With DFT-PBEsol, we obtain for Al4N2AsSb (P3m1, No. 156) an E_form of -0.55 eV/atom.
Calculations on CsBiF4 (C2, No. 5) with DFT (LDA) (remark: doubtful) yield an E_form of -2.82 eV/atom.
Calculations on Au3InSn2 (P6/mmm, No. 191) with DFT (LDA) (remark: doubtful: it includes the strain energy of another functional's geometry) yield an E_form of -0.04 eV/atom.
With rVV10, we obtain for Ni3Sn (I4/mmm, No. 139) (remark: doubtful: it includes the strain energy of another functional's geometry) an E_form of -0.10 eV/atom. In the lab, Ni3Sn (LT, P63/mmc) shows a formation enthalpy of -99.6 kJ/mol (298 K, nominal composition Ni0.74Sn0.26, tin solution calorimetry).
With DFT-PBEsol, we obtain for MgPb3S2Se2 (R3m, No. 160) an E_form of -0.71 eV/atom.
Calculations on Mn3Co4Ga (P4/mmm, No. 123) with SevenNet-l3i5 (machine-learned potential) yield an E_form of -0.07 eV/atom.
Calculations on MnFe3S4 (P-42m, No. 111) with DFT-PBEsol yield an E_form of -0.53 eV/atom.
Calculations on TlInCuCl2Br2 (Cmcm, No. 63) with WC yield an E_form of -0.81 eV/atom.
With DFT-HSE06, we obtain for Be3CdMg3S7 (R3m, No. 160) (remark: doubtful: it includes the strain energy of another functional's geometry) an E_form of -1.15 eV/atom.
With PET-MAD-S 1.6+D3(BJ) (machine-learned potential), we obtain for Hg4Se3S (P-1) an E_form of -0.25 eV/atom.
With PET-OMat-S (machine-learned potential), we obtain for ZrOs2Sn (Fm-3m, No. 225) an E_form of -0.23 eV/atom.
With DFT-PBEsol, we obtain for TaW6Ru (P4/mmm, No. 123) an E_form of 0.04 eV/atom.
Calculations on Pt8Zr (I4/mmm, No. 139) with DFT-r2SCAN yield an E_form of -0.55 eV/atom.
Calculations on Ir5Pt (Cmmm, No. 65) with SevenNet-l3i5 (machine-learned potential) yield an E_form of 0.03 eV/atom.
Calculations on Pt3Ni2Al (Cmmm) with DFT-PBEsol yield an E_form of -0.45 eV/atom.
Calculations on Mo4InAlC2 (P-6m2, No. 187) with optB88-vdW yield an E_form of -0.11 eV/atom.
Calculations on Pd5AuSn3 (P63/mcm) with SG4 (remark: doubtful: it includes the strain energy of another functional's geometry) yield an E_form of -0.54 eV/atom.
With vdW-DF2, we obtain for Fe3CuPtNi7 (Pmmm) (remark: doubtful: it includes the strain energy of another functional's geometry) an E_form of 0.01 eV/atom.
Calculations on Sc2Rh4TlAl (P4/mmm, No. 123) with MACE-MPA-0 (machine-learned potential) yield an E_form of -0.83 eV/atom.
Calculations on La3PdNi2 (P4/mmm) with MACE-MPA-0 (machine-learned potential) yield an E_form of -0.42 eV/atom.
With DFT-r2SCAN, we obtain for InAl7N2P6 (Pmm2, No. 25) an E_form of -0.64 eV/atom.
Calculations on Co9AgCu2 (P-1, No. 2) (ordered P-1 structure with 67% unlike-atom pairs) with DFT-r2SCAN (remark: doubtful: it includes the strain energy of another functional's geometry) yield an E_form of 0.18 eV/atom.
Calculations on PbSi8C (R3m, No. 160) with rVV10 (remark: doubtful: it includes the strain energy of another functional's geometry) yield an E_form of 0.38 eV/atom.
With MACE-MPA-0 (machine-learned potential), we obtain for Ca5Li2 (C2/c, No. 15) (remark: doubtful) an E_form of 0.03 eV/atom.
With MACE-MPA-0 (machine-learned potential), we obtain for CoPtSi2 (P21) an E_form of -0.47 eV/atom.
Calculations on SrMoO4 (I4/mcm, No. 140) with DFT-HSE06 (remark: doubtful: it includes the strain energy of another functional's geometry) yield an E_form of -2.54 eV/atom. In experiments on SrMoO4 (I41/a), the formation enthalpy is -369.8 kcal/mol, or -2.673 eV/atom (298 K).
Calculations on BaRh3Cu2 (P6/mmm, No. 191) with DFT-r2SCAN yield an E_form of -0.04 eV/atom.
With r2SCAN+D3(BJ), we obtain for ordered W0.5Mo0.5S2 (Cmm2, No. 35) an E_form of -1.01 eV/atom.
With TM, we obtain for CsUAuS3 (Cmcm, No. 63) (remark: doubtful: it includes the strain energy of another functional's geometry) an E_form of -1.17 eV/atom.
With r2SCAN+SOC, we obtain for Ag5Cu3 (P2/m, No. 10) (remark: doubtful: it includes the strain energy of another functional's geometry) an E_form of 0.08 eV/atom.
Calculations on Cr3NiP4 (P-1) with MS-B86bl (remark: not the ground state; doubtful: it includes the strain energy of another functional's geometry) yield an E_form of -0.42 eV/atom.
Calculations on CaRuO4 (I4_1/a, No. 88) with SevenNet-0 (machine-learned potential) (remark: not the ground state) yield an E_form of -1.66 eV/atom.